We ran r2SCAN on Gd₂CuAgGe₂ (gadolinium copper silver germanide) in Pmn2₁ and found that its net moment is 0.00 μB/atom.